With PET-OMat-S (machine-learned potential), we obtain for IrLuSi3 [I4mm, no. 107] a volume of 17 Å³ per atom.